First-principles data

LiPF6 (space group R-3) by time-dependent LDA => main peak position of the TDDFT energy-loss function 25.1 eV